Simulation summary

r2SCAN with a full core hole predicts that an O atom (neighbours Ga at 1.86 Å (which has 4 O), Ga at 1.91 Å (4 O), In at 2.14 Å (5 O)) in amorphous InGaZnO_x (In/Ga/Zn molar ratio 1/2/1) (defect-free quenched configuration #4, spectral broadening 1 eV, measured ZnO peak used as the energy calibration standard) (remark: such values missed their lab check; a learned potential made the glass) has a X-ray absorption onset E$_{onset}$ at the O K edge (0.25 Mb criterion) of 532.41 eV, a center of gravity of the O K-edge absorption from 528 to 548 eV of 538.53 eV, an oxygen K-edge absorption peak energy (1st of 4 peaks) of 534.0 eV, an absorption peak position E$_{peak}$ at the O K edge (peak 2 of 4) of 537.0 eV, a hν at O K-edge XAS peak 3 of 4 of 539.5 eV and an O K-edge XANES peak energy (peak 4 of 4) of 545.8 eV.
r2SCAN-D4//ωB97X-D3(BJ) predicts that Rh(CH$_2$CHCH$_2$)(CO)$_2$ + SiH$_2$Cl$_2$ → Rh(CH$_2$CHCH$_2$)(SiH$_2$Cl)Cl(CO)$_2$ (gas phase, oxidative addition) (remark: the same calculation in ωB97M-V missed its lab check on activation energies) has a ΔH‡(298 K) relative to separated reactants on the singlet surface of 58.1 kJ/mol.
LDA on r2SCAN+rVV10 geometries gives the 180° polarization domain wall on the (010) plane of orthorhombic Hf$_{0.917}$Y$_{0.042}$Nb$_{0.042}$O$_2$ (space group No. 29, Pca2_1) (tetragonal pattern carried through the wall, polar layers unshifted, one random solid-solution snapshot, N = 216 sites) (remark: not checked against measurements; the walls aren't all flat) a domain wall energy of 415 mJ/m² and a mean barrier for the wall to move one step, held flat (with oxygen staying in its cation tetrahedron) of 96 mJ/m².
r2SCAN+rVV10 gives bis(cyclopentadienyl)dihydridomolybdenum adsorbed on a full inhibitor layer of (dimethylamino)trimethylsilane (bound by SiMe3(NMe2) → SiC5H14N* + ½ H2; 2.0 per nm²) on bare Mo(110) surface (1.54 nm² supercell) (remark: it binds more strongly between the inhibitors) a shortest Mo–H distance between the molecule and an inhibitor (Mo in the molecule, H in the inhibitor) of 3.17 Å, a precursor Mo height above the top non-hydrogen atom of the undisturbed layer of 2.3 Å and a Q$_{Bader}$(adsorbate) of 0.01 e.
ωB97M(2)//PBE0-D3(BJ) gives the gas-phase reaction Ir(EtCp)(cod) → IrH(cod) + cyclo[C(CHCH3)CHCHCHCH] (cod: 1,5-cyclooctadiene) (remark: the same calculation in ωB97M-V missed its lab check on main-group barriers; the saddle lies below the separated products) an activation enthalpy at 298 K (one step) of 328.9 kJ/mol.
PBE0-D3(BJ) predicts that the gas-phase reaction TaEt5 + H2O → TaEt4(OH) + C2H6 has a magnitude of the imaginary vibrational frequency at the first-order saddle point of 1061 1/cm, a transition-state O-H bond length (bond being broken) of 1.169 Å, a transition-state Ta-C bond length (bond being broken) of 2.455 Å, a TS C-H bond distance (bond being made) of 1.457 Å and a TS Ta-O bond distance (bond being made) of 2.211 Å.
HSE06 on r2SCAN+rVV10 geometries gives Ce-doped polar orthorhombic ZrO$_2$ (Pca2₁) with Ce on 6.25% of cation sites (-1% biaxial strain relative to the polar phase's (001) plane, lowest-energy orientation for this phase, one Zr$_{30}$Ce$_2$O$_{64}$ SQS cell) (remark: not checked against measurements) an energy of the highest filled state with respect to the polar Pca2_1 film's, with the anions as the alignment reference of 0.00 eV and a conduction-band offset relative to the polar Pca21 film (anion-aligned) of 0.00 eV.
r2SCAN+rVV10//rev-vdW-DF2 gives the reaction Mo(NH2)Br* → Mo(NH)Br* + H* on Mo/N-terminated β-Mo2N(001) (remark: the same calculation in rev-vdW-DF2 missed its lab check; the program warned about an electronic state) an activation energy from the adsorbed reactant of 1.23 eV.
r²SCAN predicts that nitrogen at the oxygen position (N$_{O}$) in hexagonal La$_2$O$_3$ (P-3m1) (net charge -1, at the O lattice position having 4 La atoms 2.37 to 2.45 Å away) (remark: such values missed their lab check) has an initial-state O 1s core-level binding-energy shift relative to the perfect crystal, averaged over 3 atoms 3.0 Å from the defect center of -0.12 eV, an initial-state O 1s core-level binding-energy shift relative to the perfect crystal, averaged over 3 atoms 3.2 Å from the defect center of -0.13 eV and an initial-state O 1s core-level binding-energy shift relative to the perfect crystal, averaged over 4 atoms 3.9 Å from the defect center of -0.10 eV.
HSE06 on r2SCAN geometries gives Sb-doped SiGe (F-43m, 6.25% of Si sites substituted, 1.5×10²¹ cm⁻³) (ordered alloy, neutral dopants in a periodic supercell, undoped r2SCAN lattice parameters, without SOC) (remark: this method missed its lab check) a calculated doping-induced band gap change between the host-like band edges of -0.068 eV.
binary-encounter-Bethe (BEB) theory on Hartree-Fock orbitals with an ωB97M-V threshold predicts that gaseous SeEtF (name: ethylfluoroselenium) (remark: not checked against measurements) has a total EI cross section (10 eV) of 0.228 Å², a total EI cross section (12 eV) of 0.652 Å², a total EI cross section (15 eV) of 1.50 Å², a total EI cross section (20 eV) of 3.46 Å², a total EI cross section (30 eV) of 6.57 Å² and a total EI cross section (50 eV) of 9.29 Å².
HSE06 (relaxed in HSE06) + transition-state theory with r2SCAN prefactors predicts that H interstitial in 3:1:1 (In:Ga:Zn) amorphous In-Ga-Zn oxide (168-atom cell, configuration 6) (remark: a learned potential made the glass; the activation energy is too high, to judge by measurements) has a common logarithm of the defect's diffusion coefficient in cm² s⁻¹, charge state +1, 100 °C of -21.0, a common logarithm of the defect's diffusion coefficient in cm² s⁻¹, charge state +1, 200 °C of -16.9, a common logarithm of the defect's diffusion coefficient in cm² s⁻¹, charge state +1, 300 °C of -14.3 and a common logarithm of the defect's diffusion coefficient in cm² s⁻¹, charge state +1, 400 °C of -12.4.